(001) LuZnGaO4 surface in No. 10 by r2SCAN → γ_surf 0.65 J/m^2
Ca2NdTaO6 in No. 7 by DD-RSH-CAM (remark: 4f levels left out) → calculated DD-RSH-CAM minimum direct gap minus fundamental gap 0.07 eV
(110) chalcopyrite BeGeN2 surface by r2SCAN → ionization potential 6.19 eV
Cu13Al3 in P4/mmm by r2SCAN → volume per atom 11.9 Å³/atom
ordered MgTe0.75Se0.25 in No. 25, temperature: 300 by Boltzmann equation in r²SCAN+rVV10 → κl,avg (300 K, phonon BTE, r2SCAN) 9.96 W/mK, smallest principal value of the lattice thermal conductivity tensor at 300 K from the Boltzmann transport equation with r²SCAN 9.38 W/mK, r2SCAN Boltzmann-transport lattice thermal conductivity anisotropy (highest/lowest direction) at 300 K 1.17, r2SCAN Boltzmann-equation mean phonon linewidth relative to frequency at 300 K 0.80 %, Wigner coherence term as a fraction of the total lattice thermal conductivity at 300 K (r2SCAN, Boltzmann transport) 1.00 %
Ca3Ni4Sn4 in Immm by r2SCAN → ratio of the two largest principal plasma energies (smaller/larger) 0.86, α_sol (flat surface) 45 %, visible light transmittance of a film 10 nm thick 37 %, plasmonic figure of merit −ε′/ε″ at 633 nm 0.28, R(633 nm) 53 %, reflectance difference between polarizations at 633 nm 8 points
Mn7PdN2 in No. 123 by r2SCAN → formation energy from the elements -0.42 eV/atom
Bi2Mg4O9 in P-3c1, temperature: 300, grain: 20, mass of: Bi, mass: 121.8 by Boltzmann equation in r²SCAN, with Bi's mass set to 121.8 → wave-like tunneling fraction of the lattice thermal conductivity at 300 K from the Boltzmann transport equation in r2SCAN with the mass of one element altered 4.81 %, Γ_4ph/Γ_total of heat-carrying phonons at 300 K (r2SCAN, BTE, mass of one element changed) 3.0 %, mean free path above which phonons carry half of the heat at 300 K (Boltzmann transport equation, r²SCAN, altered mass for one element) 77.8 nm, lattice thermal conductivity along the a axis at 300 K from the Boltzmann transport equation in r2SCAN with the atomic mass of one element changed 8.51 W/mK, r2SCAN lattice thermal conductivity κ_lat in the b direction at 300 K from the Boltzmann transport equation with one element's mass altered 8.51 W/mK, r²SCAN Boltzmann transport lattice thermal conductivity κ_lat along c at 300 K with an artificial mass for one element 9.57 W/mK
Ga2Ge2O7 in C2/c by r2SCAN → volume per atom 12.0 Å³/atom
Mn6Ga2C in No. 123 by r2SCAN → bulk modulus B 100 GPa
(20-25) Pb4Zr3TeO13 surface in No. 160 by r²SCAN+rVV10 → γ_surf 1.18 J/m^2
Lu2Se in P63/mmc by r2SCAN → bulk modulus B 66 GPa
rhombohedral Sb2Te3, temperature: 300 by r²SCAN+D4 → lattice thermal conductivity along the most conductive direction at 300 K (BTE, r2SCAN) 1.93 W/mK, average lattice thermal conductivity κL at 300 K without isotope scattering (Boltzmann transport equation, r2SCAN) 1.50 W/mK, proportion of heat-carrying phonon scattering due to four-phonon interactions in an r2SCAN BTE calculation at 300 K 8.9 %, phonon mean free path at which the normalized cumulative κL reaches 0.5 (BTE with r2SCAN, T = 300 K) 15.9 nm, κL along a at 300 K (BTE, r2SCAN) 1.93 W/mK, b-axis κl at T = 300 K obtained by solving the BTE with the r²SCAN functional 1.93 W/mK [measured: thermal conductivity 4 W/(m K) (in the basal plane, bulk, approximate)]
LaPaTe4 in No. 166 by r²SCANh → volume per atom 35.0 Å³/atom
Ba2HfIrO6 in No. 225 by r2SCAN → G 91 GPa, modulus of elasticity in tension 234 GPa
CaZnOSe in P63mc by r²SCAN, for one domain at 0 K → abs(d33) 7.8 pC/N